Computed values

the decomposition of surface-bound BHCl2 to surface-bound BHCl and chlorine adatom on Mo(110) was studied in harmonic transition-state theory on r2SCAN+rVV10//rev-vdW-DF2 (remark: the same calculation in rev-vdW-DF2 missed its lab check on barriers), where its lg(k_fwd/s⁻¹) at 200 °C equals 12.7, its lg(k_fwd/s⁻¹) at 300 °C equals 12.8, its lg(k_fwd/s⁻¹) at 400 °C equals 12.8, its base-10 logarithm of the per-site reverse rate constant in s⁻¹ at 300 °C and unit coverages equals 2.7 and its reactive sticking coefficient at 300 °C (log10) equals 0.0.
Within harmonic transition-state theory on optB88-vdW//rev-vdW-DF2, c-[C(CH(CH3)2)CH2CH2C(CH3)CHCH]* → c-[C(CH(CH3)2)CHCH2C(CH3)CHCH]* + H* on Ru(10-15) (remark: the same calculation in rev-vdW-DF2 missed its lab check on barriers) is found to have a lg(k_fwd/s⁻¹) at 200 °C of 11.4, a lg(k_fwd/s⁻¹) at 300 °C of 11.6, a lg(k_fwd/s⁻¹) at 400 °C of 11.8, a base-10 logarithm of the per-site reverse rate constant in s⁻¹ at 300 °C and unit coverages of 6.4 and a reactive sticking coefficient at 300 °C (log10) of 0.0.